Computed values

Q: What does HSE06 hybrid DFT give for the (100) surface of Cs2Tl3Cl5 (C2/m) (20.0 Å film)?
A: The E_surf is 0.18 J/m^2.

Q: What does DFT (PBEsol) give for the (110) surface plane of WSTe (F-43m) (9.0-Å-thick slab)?
A: The E_surf is 1.08 J/m^2.

Task: estimate the HSE06 hybrid DFT result for the (11-20) surface plane of Co3Cu (R-3m) (6.1-Å-thick slab) (remark: doubtful: it includes the strain energy of another functional's geometry).
Answer: E_surf 1.83 J/m^2

Task: estimate the r2SCAN meta-GGA result for the (100) surface plane of ZrMo4 (I4/m) (14.3-Å-thick slab).
Answer: E_surf 2.67 J/m^2